(2×1) Si(001) with H termination everywhere else, band of the bend of OH bonded to Ge (one mode per cell) at the reacting site after the step H2O(g) → OH* + H* (at the two atoms of one dimer (bare Ge and bare Ge)), A_cell = 2.4 nm² by DFT-PBEsol (remark: not checked against measurements; the product may have lower forms; rough, from few k-points) -> integrated IR absorption intensity per cell, summed over both in-plane polarisations 150 km/mol
amorphous SiO2 with 4.1 OH per nm², band of the C-C stretch of CH3 bonded to C (mixed with the N-C stretch of CH3 bonded to N; one mode per cell) at the reacting site after the step O-H* + Hf(NEtMe)4 → O-Hf(NEtMe)3* + HNEtMe, 1.5 nm² cell by r2SCAN+rVV10 (remark: not checked against measurements; one small patch, and a learned potential made the glass; the product may have lower forms) -> absolute IR intensity A per cell (E-field perpendicular to the surface) 27 km/mol